Computed values

Compound	Space group	Case	Method	Remark	Result
PdIrGe2	Pmc21	-	r²SCAN	-	DOS near EF (about ±0.2 eV) 0.167 states/eV per atom
AgFeO2	I-42d	-	HSE06	-	lowest zone-center optical phonon frequency (negative if imaginary) 50.27 cm^-1
ZrNbRu	I4mm	-	RPA@r²SCAN	-	heat of formation -0.3 eV per atom
AlPS4	I-4	-	PBEsol+D3	-	me* 0.81 mₑ
MgNbNi2	P4/mmm	-	HSEsol	-	bulk modulus B0 144 GPa
Cu2HgSnSe2STe	Cm	-	r²SCAN	-	crystal density 6.317 g cm⁻³; nearest-neighbor distance averaged over all atoms 2.423 Å; cell length a 8.327 Å; unit cell dimension b 8.332 Å; lattice parameter c 7.083 Å; angle β between the conventional lattice vectors a and c 125.2 degrees
LiAu2ZnAl	P3m1	lattice parameters set to MgAu2ZnAl values	HSE06	-	DOS near EF (about ±0.2 eV) 0.313 states/eV per atom
VSnS2Se2	P-3m1	-	rVV10	-	DOS near EF (about ±0.2 eV) 0.320 states/eV per atom; spin polarization around the Fermi energy 80.60 %; VRH shear modulus G 20.21 GPa; Young's modulus (Voigt–Reuss–Hill average) 51.68 GPa; elastic constant C11 108.0 GPa; elastic constant C12 37.94 GPa
Rb2PdClF2Br	Amm2	-	evGW@r²SCAN	-	computed bandgap energy 5.7 eV
NaLa2TaS3O3	Pc	-	r²SCAN+D3(BJ)-ATM	doubtful: it includes the strain energy of another functional's geometry	formation energy referenced to the P21/c phases of NaLa2TaO6 and NaLa2TaS6 43.02 meV/atom
Hg2SiSe3S	P1	-	WC	doubtful: it includes the strain energy of another functional's geometry	heat of formation -0.3 eV per atom
YAuSe2	R-3m	-	DD-r²SCANH	-	computed bandgap energy 2.7 eV